Calculated properties

| crystal | symmetry | case | method | remark | energy relative to the P3m1 order with 67% unlike pairs [meV/atom] |
|---|---|---|---|---|---|
| trigonal PtHgIn | P3m1, trigonal | P3m1 order with 33% unlike pairs | LAK | doubtful: it includes the strain energy of another functional's geometry | -30.68 |